Within r2SCAN+D3(BJ), ZrV3S3Se5 (Cm) (keeping the Hf3ZrS3Se5 lattice) is found to have a calculated energy gap of 0.0 eV.
NaCs2SbO4 (I-4) was studied in DFT (LDA) (remark: doubtful: it includes the strain energy of another functional's geometry), where its heat of formation equals -1.8 eV/atom.